HSE06 hybrid DFT predicts that KBaBiCl6 (Pc) has a theoretical energy band gap of 4.63 eV. r²SCAN+U gives FeH2NaO5Te (#46) a formation energy of -1.39 eV atom⁻¹. r²SCAN+rVV10 predicts that calcium chloride (CaCl2) (#166) has a net magnetic moment μ of 0.00 μB per atom. r2SCAN meta-GGA gives the LiNdSSe(11-20) surface (#160) a γ_surf of 0.80 J/m². r2SCAN meta-GGA predicts that NbPtSi (#62) has a theoretical energy band gap of 0.00 eV. DFT (PBE) predicts that copper manganese arsenide (MnCuAs) (#62) has an atomic volume of 14.8 A^3/atom. r2SCAN meta-GGA gives Be(BF4)F (P-62c) a theoretical minimum direct band gap of 9.20 eV. DFT (PBE) predicts that KRhS2 (#166) has a formation energy of -0.78 eV atom⁻¹. r2SCAN meta-GGA predicts that IrRhTe4 (#31) has an atomic volume of 24.4 A^3/atom. HSE06 hybrid DFT predicts that Ag2BiSe4Y (#35) has a theoretical energy band gap of 1.47 eV. DFT (PBE) gives LiGe4P3 (Amm2) a formation energy of -0.12 eV atom⁻¹. r²SCAN+U predicts that Co4Li5O9 (#164) has a calculated density of 4.75 g/cm³, an energy relative to competing phases of 48 meV atom⁻¹ and a DOS(EF) of 0.15 per eV per atom. r2SCAN meta-GGA gives Li3LuNd2S2Se4 (#164) (remark: 4f levels left out) a theoretical minimum direct band gap of 2.54 eV. r²SCAN+rVV10 gives platinum(II) sulfide (PtS) (#131) a formation energy of -0.52 eV atom⁻¹. When it is measured, the formation enthalpy is -81.6 kJ/mol (cooperite). DFT (PBE) predicts that CaTa2O6 (C2/c) has a calculated density of 6.99 g/cm³, an energy relative to competing phases of 88 meV atom⁻¹ and a cohesive energy Ec of 7.03 eV atom⁻¹. r2SCAN meta-GGA gives Ga6Np (#125) an atomic volume of 19.2 A^3/atom. r²SCAN+rVV10, harmonic predicts that Sr(OH)2·H2O (Pc) has a r2SCAN frequency of the lowest optical mode at Γ (negative values denote imaginary frequencies) of 50 cm-1, a highest q = 0 phonon frequency from the analytic part of the r2SCAN dynamical matrix of 3741 cm-1, a r2SCAN frequency of the softest cell-doubling mode (imaginary shown as negative) of 35 cm-1, a phonon ω_min (r2SCAN, negative if imaginary, else 0) of 0 cm-1, an ω_max (r2SCAN) of 3748 cm-1 and a r²SCAN mean phonon frequency of 968 cm-1. r2SCAN meta-GGA predicts that AsGeRhTc (#11) has a calculated density of 9.45 g/cm³, a cohesive energy Ec of 4.97 eV atom⁻¹ and a DOS(EF) of 0.51 per eV per atom. r2SCAN meta-GGA predicts that MgPdSi (#189) has a bulk modulus K of 118 GPa. r²SCAN+U gives K2NaMnF6 (I4/mmm) a formation energy of -3.02 eV atom⁻¹. HSE06 hybrid DFT gives CsORb (#62) a theoretical energy band gap of 2.61 eV. DFT (PBEsol) gives ReTcB4 (Pmmn) (compare: mixture) an electronic band gap from the PBE functional revised for solids (PBEsol) of 0.00 eV. r²SCAN+rVV10 predicts that NaOH (Pbcm) has a rigidity modulus of 28 GPa and a Young modulus of 69 GPa. DFT (PBE) gives Cl3Eu2GdO2 (#12) a calculated density of 5.42 g/cm³, an energy relative to competing phases of 84 meV atom⁻¹ and a cohesive energy Ec of 4.99 eV atom⁻¹. HSE06 hybrid DFT gives BaAgO2(NO3) (C2221) a theoretical minimum direct band gap of 3.21 eV. r²SCAN+rVV10 predicts that AgBa2ClO2 (#166) has a formation energy of -2.28 eV atom⁻¹. DD-r²SCANH predicts that potassium metatitanate (K2TiO3) (#63) has a difference between the lowest direct and fundamental band gaps (E_dir − Eg) in DD-r2SCANH of 0.00 eV. r²SCAN+rVV10 gives potassium copper trichloride (KCuCl3) (#12) a net magnetic moment μ of 0.00 μB per atom. BEEF-vdW predicts that CdClF (#198) has a theoretical minimum direct band gap of 2.91 eV. HSE06 hybrid DFT predicts that LaOSbZn (#129) has a net magnetic moment μ of 0.00 μB per atom. r2SCAN meta-GGA predicts that B2 AgMg (#221) has a formation energy of -0.21 eV atom⁻¹. In the lab, it shows a formation enthalpy of -9.2 kcal/mol (298 K). r2SCAN meta-GGA predicts that magnesium aluminate (MgAl2O4) (#63) has a formation energy of -3.16 eV atom⁻¹. Experimentally, MgAl2O4 (spinel, Fd-3m) has a formation enthalpy of -552.8 kcal/mol (298 K).